First-principles data

| Compound | Space group | Case | Method | Remark | Result |
|---|---|---|---|---|---|
| hexagonal germania | - | silicon replacing germanium paired with aluminum replacing germanium, charge +1, spin 1, about C1 symmetry, nucleus: O with 1 Al at 1.68 Å and 1 Ge at 1.73 Å, 2.95 Å from the atom with the most spin | DD-PBE0 on HSE06 geometries | - | isotropic ¹⁷O hyperfine coupling a -6.20 MHz; axial ¹⁷O hyperfine coupling b (A∥ = a + 2b) -3.96 MHz; quadrupole coupling eQVzz/h of ¹⁷O -5.52 MHz; net spin on the atom (in its Voronoi cell) 0.067 electrons |
| Si(111), with one CH3 on each top Si atom | - | O atom (in N2O; bonded to N, and to Si of the surface) of reacted N2O (turned into CH3N2O (with CH3 from the slab, on Si)), coverage 0.87 per nm² | r2SCAN on r2SCAN+rVV10 geometries | other products may be lower | Bader charge of O (ground state) -1.00 e; Bader charge of O (with the core hole, counting its charge) -0.62 e; adsorbate's gain of Bader electrons with the core hole (which overstates the charge transfer) 0.38 |
| Si nitride Si-N bond cleavage by OH⁻ (Si(NH2)3-NH2 cluster, aqueous phase) | - | no further explicit waters, etchant at 1 mol/L, associative path | ωB97M-V/C-PCM//B3LYP-D4 | this method missed its lab check; with so few waters the separated reactants lie too high, so the etchant seems too reactive | Gibbs energy of the reactant complex relative to the separated reactants (25 °C) 8.7 kJ/mol; Gibbs energy of the first transition state relative to the separated reactants (Si-O forms, 25 °C) 37.6 kJ/mol; Gibbs energy of the intermediate relative to the separated reactants (adduct, 25 °C) -3.2 kJ/mol; Gibbs energy of the second transition state relative to the separated reactants (Si-N breaks and H transfer, 25 °C) 47.0 kJ/mol; Gibbs energy of the product complex relative to the separated reactants (25 °C) -63.4 kJ/mol |
| wurtzite aluminum nitride | P63mc, No. 186 | scandium replacing aluminum paired with hafnium replacing aluminum, in its lowest form at each charge | DD-r2SCAN | not checked against measurements | lowest principal value of the elastic dipole (positive if it expands the crystal) (charge 0) 19.9 eV; middle principal value of the elastic dipole (positive if it expands the crystal) (charge 0) 23.3 eV; highest principal value of the elastic dipole (positive if it expands the crystal) (charge 0) 26.4 eV |